Simulation summary

When bulk Ag2SnTe3 (phase not stated) is measured, the band gap is 0.08 eV (thermal gap, transport). At the HISS level, a (0 1 0) slab of Ag2SnTe3 (Fdd2, #43) (6.8 Å thick film) (remark: doubtful: the gap is so narrow that the bands may be crossed or inverted) shows a theoretical band gap of 0.13 eV.
At the HSE06 level, the (110) surface of Mg2Si3O8 (C2/m) (14.2 Å film) shows a theoretical band gap of 6.17 eV.
According to HSE06, a (11-20) slab of ordered BaCd0.5Zn0.5OS (P3m1, #156) (10.2 Å thick film) has a theoretical band gap of 3.36 eV.
According to HSE06, a (11-20) slab of CsSrSbBr6 (P312, #149) (3.8 Å thick film) (remark: doubtful: the cells may differ in a second way, such as a distortion that only some of them made, so their differences needn't come from the stated change) has a theoretical band gap of 3.04 eV.
At the HISS level, a (1 1 0) slab of Ti4FeZn (P4/mmm, #123) (10.4 Å thick film) shows a theoretical band gap of 0.00 eV.
According to HSE03, a (101) film of MgTi2Ir2 (about 11 Å thick (on the ordered crystal's own axes), with Rh for the outermost Ir) has a theoretical band gap of 0.00 eV.
At the PBEsol level, a (1 0 0) slab of ScAsTe (P4/nmm, #129) (9.7 Å thick film) shows a theoretical band gap of 0.00 eV.
At the HSE06 level, orthorhombic TiPd martensite shows a theoretical band gap of 0.00 eV.